DFT results

Calculations on CdZnSn₂O₆ (R3, No. 146) with SevenNet-l3i5 (machine-learned potential) yield a ΔHf of -1.46 eV per atom.